Calculated properties

According to PBEsol, Au8 Cu2 Mn1 [C2/m, no. 12] has a minimum first-shell coordination distance d_min of Au of 2.674 Å and a largest Au–ligand distance in the first coordination shell of 3.044 Å. According to PBEsol, Au3 Co3 Fe1 [Cm, no. 8] has a minimum first-shell coordination distance d_min of Au of 2.625 Å and a largest Au–ligand distance in the first coordination shell of 2.913 Å. According to r2SCAN, Au1 F4 Rb1 [P4/mmm, no. 123] (at 2.5 gigapascals) (remark: doubtful) has a minimum first-shell coordination distance d_min of Au of 1.973 Å. According to PBEsol, Ag2 Au1 Te2 [C2/m, no. 12] has a minimum first-shell coordination distance d_min of Au of 2.705 Å and a largest Au–ligand distance in the first coordination shell of 3.006 Å.